DFT results

When triclinic C11H18N2Sn (space group P-1) is calculated with r2SCAN+rVV10, the conduction-band effective mass at 16° from [101] is 3.2 m₀, the conduction-band effective mass at 24° from [011] is 5.2 m₀ and the effective mass of conduction electrons along a direction inclined 26° to the reciprocal lattice vector a* is 11 m₀.